DFT results

compound & space group & case & theory & remark & log₁₀ ceq (dissolved Br atoms per host atom, T = 100 °C) & log₁₀ ceq (dissolved Br atoms per host atom, T = 400 °C) & log₁₀ ceq (dissolved Br atoms per host atom, T = 800 °C) \\
\hline
Co & Fm-3m & interstitial Br, FM, p(HBr) = p(H2) = 1 bar, compound formation neglected & r2SCAN on rescaled RPBE geometries & not checked against measurements; the small cell strains the interstitial, raising its energy; this functional tends to overestimate metals' moments & -107.8 & -61.8 & -40.3 \\
ZrN (zirconium nitride) & Fm-3m & interstitial Br, Br on the N site with the host atom pushed off it, p(HBr) = p(H2) = 1 bar, assuming no compound formation & PBEsol on rescaled r2SCAN geometries & not checked against measurements; the small cell strains the interstitial, raising its energy & -132.8 & -75.8 & -49.4 \\
Ni3Si (nickel silicide) & Pm-3m & interstitial Br, Br_Si plus the kicked-out Si atom, p_Br2 = 1 bar, competing compounds not considered & RPBE on rescaled r2SCAN geometries & not checked against measurements; the small cell strains the interstitial, raising its energy & -101.4 & -57.8 & -37.6 \\